Computed values

We ran harmonic transition-state theory on rev-vdW-DF2 on the SiH3Cl* → SiH2Cl* + H* step on Si-terminated CoSi2(111) at an acetylacetonate (acac) precoverage of 3.4 nm⁻² (1.49 nm² cell, acac: acetylacetonate) (remark: this method missed its lab check on clean surfaces' barriers; the layer has a lower arrangement that the search missed; a lower path, on which other bonds change too, may exist; a lower path may have been missed; DFT didn't follow the whole path) and found that its lg(k_fwd/s⁻¹) at 200 °C is -1.1, its lg(k_fwd/s⁻¹) at 300 °C is 1.0, its lg(k_fwd/s⁻¹) at 400 °C is 2.5 and its log10 γ (reaction probability per gas-phase collision with the surface, no blocking by the layer, 300 °C) is -12.2.
When WSe2 (2H polytype, P63/mmc) containing 6.7×10²⁰ Mn atoms per cm³ on 4.17% of its W lattice sites (bulk layered crystal, periodic array of neutral dopants, at the undoped r2SCAN+rVV10 lattice, site symmetry mm2, no spin-orbit coupling) is calculated with r2SCAN on r2SCAN+rVV10 geometries (remark: not checked against measurements; another form is close in energy, and other methods may prefer it), the magnetic moment per dopant atom is 1 Bohr magnetons, the Mn magnetic moment is 2.42 Bohr magnetons and the magnetic moment on the ligands of Mn is -0.41 Bohr magnetons.
When an O atom (bonded to 3 In; 2.69 Å from the defect) at interstitial H (charge +1; as a hydroxyl; nearest metals In at 2.6 Å, In at 2.7 Å, In at 2.8 Å, In at 2.9 Å and In at 3.1 Å) in a-InZnO (In:Zn = 5:1) is calculated with LAK on r2SCAN geometries (remark: such values missed their lab check; a learned potential made the glass), the ¹⁷O C_Q is 4.59 MHz.
When Ti substituting for Al, with H added, near the a-Al2O3/a-InGaZnO4 interface (1.3 Å into the amorphous Al2O3 from interface 1) is calculated with HSE06 hybrid DFT (remark: one site in one model; the passivant doesn't stay bonded at the defect; its depth differs with its charge; not checked against measurements), the hydrogen binding energy (positive when bound, relative to the free atom) for a charge-conserving reaction at q = +1 is 2.61 eV, the Eb(H) at EF = EV of a-InGaZnO4 (vs. free H atom, Eb > 0 means bound) is 5.29 eV, the energy released on binding a free H atom, with the Fermi level at mid-gap of amorphous InGaZnO4 is 3.97 eV and the hydrogen binding energy (positive when bound, relative to the free atom) for EF at the bottom of the conduction band of amorphous InGaZnO4 is 2.66 eV.
We ran ωB97M-V/SMD//B3LYP-D4 on the aqueous-phase reaction Sc(OH)F(H2O)-NHSc(OH)2(H2O) + H2O2 breaking the Sc-N bond but not the O-O bond of H2O2 (cluster model of ScN) (3 further explicit waters, etchant at 1 mol/L, a path on which the metal first binds the new group) (remark: this method missed its lab check; the metal has fewer neighbors than in many solids, so may react far more easily than its film; the metal may hold too few waters; ωB97M-V's barriers on metals are below measured ones; forms with a further bridge, which can be much lower, were left out) and found that its ΔG‡ at 25 °C (maximum rise in G from the reactants or any prior on- or off-path minimum) is 54.7 kJ mol⁻¹ and its base-10 logarithm of the per-bond Eyring rate in s⁻¹ at 25 °C and an etchant concentration of 1 mol L⁻¹ is 3.2.
When the reaction C2H2(g) → C2H2* (addition to dangling bonds; one C atom bonds to the bare site) at a bare C atom on otherwise H-passivated diamond(001)-2×1 (a neighbouring C bears H, 1.01 nm² cell) is calculated with transition-state theory on rev-vdW-DF2//r2SCAN+rVV10 (remark: r2SCAN+rVV10 missed its lab check on barriers), the common logarithm of the barrier-crossing frequency per free site, in s⁻¹, from the gas at 1 Torr and 700 °C is 3.4, the common logarithm of the barrier-crossing frequency per free site, in s⁻¹, from the gas at 1 Torr and 900 °C is 3.5 and the common logarithm of the barrier-crossing frequency per free site, in s⁻¹, from the gas at 1 Torr and 1100 °C is 3.5.
We ran ωB97M-V/SMD//B3LYP-D4 with no outer waters on [Ag(C10H12N2O8)(H2O)]³⁻ in aqueous solution (roughly trigonal bipyramidal, singlet, ligand bound by 2 amine N and 2 carboxyl O; ligand, in any protonation state: ethylenediaminetetraacetate) and found that its lowest Ag–N_amine Wiberg bond index is 0.07, its greatest Ag–amino N bond order (Wiberg) to the ligand is 0.10, its smallest Ag–O_carboxyl WBI is 0.08, its largest Wiberg bond index between Ag and a carboxyl O of the ligand is 0.09 and its Wiberg bond index between silver and the aqua ligand is 0.11.
When a substitutional Te impurity at the As site in ordered AlSb0.125As0.875 (F-43m) (an ordered alloy, on the 24g site with 4 Al neighbours at a mean 2.47 Å) is calculated with HSE06 hybrid DFT (remark: a further charge may be stable; this method missed its lab check), the max. stable charge state q is 1 e and the minimum stable charge q_min is 0.00 e.
We ran HSE06 hybrid DFT on the Cu-C pair (Cu_i–C_O) in alpha-quartz SiO2 (P3_221) (net spin 2 μB at charge +1 and 1 μB at charge 0) (remark: the spin is unsure; such values missed their lab check) and found that its structural relaxation energy of the q = +1 state from the atomic positions of the q = 0 state is 1.07 eV and its structural relaxation energy of the q = 0 state from the atomic positions of the q = +1 state is 1.38 eV.
When a substitutional Mo impurity at the Al site in alpha-Al2O3 (charge -1, spin 1, about C3 symmetry) is calculated with r2SCAN on HSE06 geometries, the total aluminum spin population is 0.04 electrons, the total molybdenum spin population is 1.59 electrons and the total oxygen spin population is 0.37 electrons.
When the Si-Mg pair (Si_B–Mg_B) in h-BN (P6_3/mmc) (at the measured lattice, charge +1, spin 1/2, about C1 symmetry, nucleus: N with 3 B at 1.44 to 1.45 Å, 2.39 Å from the atom with the most spin) is calculated with r2SCAN on HSE06 geometries, the CQ(¹⁴N) is 0.25 MHz and the Voronoi spin population of the atom is 0.044 electrons.
We ran ωB97M-V//r2SCAN+rVV10 on the reaction Hf* + pyridine(g) → Hf(py)* (py = pyridine) at a top Hf atom (originally bonded to 6 F; already out on the surface, 6.3 Å from its lattice site) on fluorinated m-HfO2(-111) with 18.3 F/nm² (in a rebuilt form of the surface, 1.31 nm² cell) (remark: not checked against measurements; the surface has many rebuilt forms, and lower ones may exist; the surface is metastable, as it has a lower form) and found that its reaction energy of ligand uptake is -1.80 eV.
We ran RPBE//r2SCAN+rVV10 on the etch step *Al + *NH2 + HCl(g) → *Al-Cl + NH3(g) (HCl turning NH2 into NH3; once the site has reacted with 1 HCl) on AlN(10-10) passivated with a single NH2 on every outermost Al and a single H on every outermost N (0.93 nm² cell) (remark: not checked against measurements; includes the relief of any strain from the step before) and found that its reaction energy from separated reactants to separated products is 0.77 eV and its reaction energy before product desorption (relative to isolated reactants) is 3.46 eV.
We ran transition-state theory on RPBE//r2SCAN+rVV10 on the reaction CH3* + H* → CH4(g) (recombinative desorption) at the two atoms of one dimer (Ge-CH3 and Sn-H) on otherwise clean Ge(001)-2×1 (2.56 nm² cell) (remark: r2SCAN+rVV10 missed its lab check on barriers; the surface rearranged as it relaxed) and found that its log10 of k in 1/s for the activated step at a temperature of 300 °C is -0.3, its log10 of k in 1/s for the activated step at a temperature of 400 °C is 1.7 and its log10 of k in 1/s for the activated step at a temperature of 500 °C is 3.3.
When an O atom (bonded to 1 In, 1 Ga and 1 Zn; 3.89 Å from the defect) at an O vacancy holding one H (charge -1; as H on metal; the missing O was bonded to 1 In, 1 Ga and 2 Zn; nearest metals Zn at 1.9 Å, Zn at 2.0 Å, Ga at 2.2 Å, In at 2.2 Å and Ga at 3.4 Å) in amorphous indium gallium zinc oxide with an atomic ratio of In:Ga:Zn = 1:4:1 is calculated with HSE06 on r2SCAN geometries (remark: such values missed their lab check; a learned potential made the glass; metals trap two of the electrons, and in HSE06 such forms are almost never as stable as charge +1; includes a lasting rearrangement of the glass), the ¹⁷O C_Q is 5.84 MHz.
We ran r2SCAN meta-GGA on a Zn atom (neighbours O at 1.85, 1.90 and 1.93 Å; nearest metal Ga at 3.01 Å; 2.41 Å from the defect) at an O vacancy with one H 2.4 Å away (charge 0; as H on metal; the missing O was bonded to 2 In and 1 Zn; the metals nearest to the vacant site are In at 1.9 Å, In at 2.3 Å, Zn at 2.4 Å, In at 3.2 Å and Zn at 3.3 Å) in low-density amorphous InGaZnO4 (5.53 g/cm³) (remark: not checked against measurements; a learned potential made the glass; the isotropic part lacks core polarization; this form is never the stable one in HSE06) and found that its ⁶⁷Zn Fermi contact coupling constant is 1.8 MHz, its zinc-67 principal hyperfine parameter A of smallest magnitude is 0.1 MHz, its intermediate-magnitude principal component of the zinc-67 hyperfine interaction is 1.1 MHz and its largest-magnitude principal value of the ⁶⁷Zn hyperfine tensor is 4.3 MHz.
When the reaction MoBr4* → MoBr3* + Br* on Si-terminated Mo3Si(110) precovered with 7.4 CH3 per nm² (1.35 nm² cell) is calculated with harmonic transition-state theory on RPBE//rev-vdW-DF2 (remark: the layer has a lower arrangement that the search missed; the barrier may be far too high, as the top wasn't joined to the reactant; any barrier to entering the layer is left out; no saddle, as the path falls straight to the products; may be too fast, as any rise to the separated fragments isn't counted), the log10 γ (reaction probability per gas-phase collision with the surface, no blocking by the layer, 300 °C) is -39.2.
When a substitutional Ga impurity at the P site in InP (charge 0, spin 1, about C3v symmetry, nucleus: In with 4 P at 2.55 to 2.56 Å, 6.55 Å from the atom with the most spin, mean of 3 alike) is calculated with HSE06 hybrid DFT (remark: the ground state is unsure; the isotropic part lacks core polarization), the ¹¹⁵In hyperfine A-tensor eigenvalue with the smallest absolute value is 9.08 MHz, the indium-115 hyperfine tensor eigenvalue with the second-largest absolute value is 9.32 MHz and the A(¹¹⁵In) principal value (largest in magnitude) is 15.4 MHz.
We ran DFT (PBEsol) on antipolar orthorhombic (Pbca) HfO2 doped with 6.25 cat.% Gd, charge-compensated by oxygen vacancies on 1.56% of the O sites (clamped to the polar phase's (001) plane at -1% biaxial strain, in its own lowest orientation, one quasi-random Hf30Gd2O63 cell) (remark: not checked against measurements) and found that its shortest pseudocubic lattice parameter is 4.986 Å, its intermediate pseudocubic lattice parameter is 5.103 Å and its longest edge of the pseudocubic cell is 5.194 Å.
When a substitutional F impurity at the Se site in alpha-Bi2Se3 (on the 6c site with 3 Bi neighbours at a mean 2.85 Å, in the growth that favours it most, with chemical potentials relative to the elements of -3.57 eV for F and -0.73 eV for Se) is calculated with r2SCAN+rVV10 with HSE06 band edges (remark: not checked against measurements), the formation energy (charge +1, Fermi level at VBM) is 0.21 eV, the formation energy (charge -1, Fermi level at VBM) is 2.57 eV and the formation energy for EF in the middle of the band gap is 0.61 eV.
We ran DFT (PBEsol) on the band of the antisymmetric deformation of CH3 bonded to N (the lower in wavenumber of 2 such; 2 modes per cell) at the reacting site before the step NMe2* → MeN=CH2* + H* (earlier: NMe2 is adsorbed alone) on pristine Mo(110) (1.1 nm² cell) (remark: such values missed their lab check in r2SCAN+rVV10) and found that its intensity-weighted ⟨ν̃_harm⟩ is 1299 cm-1.
We ran LAK ΔSCF on r2SCAN geometries on a metal with a share of the trapped electrons at interstitial H (charge -1; with two electrons trapped on metals) in amorphous indium gallium zinc oxide with an atomic ratio of In:Ga:Zn = 3:2:1 (remark: not checked against measurements; a learned potential made the glass; most sites may ionize in a larger cell; some sites include a lasting rearrangement of the glass; most sites are probably less stable than at charge +1) and found that its 1σ width of the In 3d core-level shift (CLS) distribution for the 45 sites where that species is In is 0.25 eV.
We ran r2SCAN+rVV10 on rev-vdW-DF2 geometries on an ordered monolayer of the thiol C12H23F3S (R-SH → RS* + ½ H2, R = 12,12,12-trifluorododecyl) on clean silver (111) surface (3.97 molecules per nm², 2 per cell) (remark: this kind of calculation missed its lab check; without the metal adatoms that real thiolates bind; such changes were mostly too negative) and found that its work function shift relative to the uncoated surface is 0.49 eV.
When Ge–Ge bond rupture on HF2⁻ attack in aqueous medium (germanium represented by the cluster GeH2(GeH3)–GeH3) (2 further explicit waters, etchant at 1 mol/L, direct path with no adduct) is calculated with LC-ωPBE-D3(BJ)/SMD//B3LYP-D4 (remark: this method missed its lab check), the ΔG(separated reactants → reactant complex) at 25 °C is 28.9 kJ mol⁻¹, the Gibbs energy of the transition state relative to the separated reactants (2 Ge-F bonds form, Ge-Ge breaks and H transfer, 25 °C) is 163.4 kJ/mol and the G(product complex) − G(separated reactants) at 25 °C is 37.8 kJ mol⁻¹.
We ran RPBE//rev-vdW-DF2 on atomic H adsorbed on Al-terminated θ-CuAl2(001) precovered with 19.2 H per nm² (1.46 nm² cell) (remark: the same calculation in rev-vdW-DF2 missed its lab check on clean surfaces) and found that its energy of formation from H2(g) is 0.15 eV and its E_ads − E_ads(clean surface), positive if weaker is 0.18 eV.
When Mn on Ga's site next to interstitial Be in wurtzite GaN (P63mc) (charge +1, spin 5/2, about Cs symmetry, nucleus: Ga with 4 N at 1.91 to 1.97 Å, 3.21 Å from the atom with the most spin) is calculated with DD-PBE0 on HSE06 geometries, the ⁶⁹Ga quadrupole coupling constant is 7.77 MHz and the Voronoi spin population of the atom is 0.010 electrons.
We ran DFT (PBEsol) on polar orthorhombic (Pca21) HfO2 with Er on 6.25% of the cation sites and compensating vacancies on 1.56% of the O sites ((111) film at -2% biaxial strain, one quasi-random Hf30Er2O63 cell, uniform polarization reversal with the polar and spacer layers swapping roles) (remark: the same calculation in r2SCAN+rVV10 missed its lab check; real films switch at far lower fields) and found that its intrinsic coercive field from max. dE/dP along the path, forward switching is 11.9 MV/cm and its intrinsic coercive field from the maximum slope of the switching path, backward is 9.9 MV/cm.
We ran r2SCAN+rVV10 on an isolated Ag adatom at the A-type step (square microfacet) of Ni(111) (remark: this method missed its lab check on barriers) and found that its Ea for hopping on the upper terrace is 0.057 eV, its energy barrier for hops parallel to the step, at its lower edge is 0.214 eV, its step-descent barrier by hopping, from the upper step edge is 0.455 eV, its Ehrlich–Schwöbel barrier via hopping (saddle-point energy at the step minus that on the terrace) is 0.434 eV, its Eex for descent of the step (from the upper edge) is 0.767 eV and its excess energy of the exchange-descent transition state over the terrace-diffusion transition state is 0.746 eV.
When Ga–Sb bond cleavage in GaCl2(H2O)-SbH2 (a cluster model of GaSb) by OH⁻ in aqueous solution (3 further explicit waters, etchant at 1 mol/L, hydrolysis) is calculated with ωB97M-V/SMD//B3LYP-D4 (remark: this method missed its lab check; includes the metal's uptake of water; the metal may hold too few waters), the ΔG(separated reactants → reactant complex) at 25 °C is -62.1 kJ mol⁻¹, the ΔG(TS1) vs. separated reactants (Ga-O forms, Ga-Sb breaks, 25 °C) is 36.9 kJ mol⁻¹, the Gibbs energy of the intermediate relative to the separated reactants, with the bond broken and no new group other than water on the metal, 25 °C is 19.0 kJ mol⁻¹, the Gibbs free energy of the second transition state (H transfer) relative to the separated reactants at 25 °C is 27.2 kJ mol⁻¹ and the G(product complex) − G(separated reactants) at 25 °C is -50.4 kJ mol⁻¹.
We ran r2SCAN-D4//ωB97X-D3(BJ) on the gas-phase protolysis TaH3Cp2 + N2H4 → TaH2(NH2NH)Cp2 + H2 (remark: the same calculation in ωB97M-V missed its lab check on transition metals' reaction enthalpies) and found that its heat of reaction ΔH at 298 K is 6.7 kJ mol⁻¹.
We ran r2SCAN meta-GGA on bismuth interstitial in amorphous W50Si20N30 (relaxed from the largest voids, mean over sites) (remark: this method missed its lab check; a learned potential made the glass; other atoms move most in some hops; some hops don't start from their lowest state; some hops end in hardly any well; single hops understate the barrier to diffusion) and found that its min Em (single hop) is 2.62 eV and its dissolution energy at the saddle point of the lowest-barrier hop, relative to bulk Bi is 5.06 eV.
We ran optB88-vdW//rev-vdW-DF2 on CH3-precovered (6.5 nm⁻²), Si-terminated TaSi2(10-12) with adsorbed TaI5 (1.53 nm² cell) (remark: the same calculation in rev-vdW-DF2 missed its lab check on clean surfaces; the surface itself rearranges; an adsorbed state may be short-lived) and found that its E_ads (negative if bound) is -1.17 eV.